| compound | case | theory | remark | IP of the P+ surface [eV] | ionization energy of the negative polar surface [eV] | electron affinity of the positive polar surface [eV] | EA of the negatively polarized surface [eV] | computed VBM–CBM gap (counting any surface states) [eV] |
|---|---|---|---|---|---|---|---|---|
| unsupported 8-cation-layer (011) slab cleaved from ferroelectric o-Hf0.5Zr0.5O2 (Pca21) | polar axis c, Hf and Zr in alternate planes, with 1 × (O replaced by NH) on each face per 37 Å² cell, faces named by its polarization as cut | one-shot HSE06 on r2SCAN+rVV10 orbitals and geometries | not checked against measurements; the film left that phase as it relaxed, and what it became depends on the search; sensitive to the arrangement of H; the k-mesh can miss a band edge | 6.03 | 6.06 | 1.24 | 1.27 | 4.79 |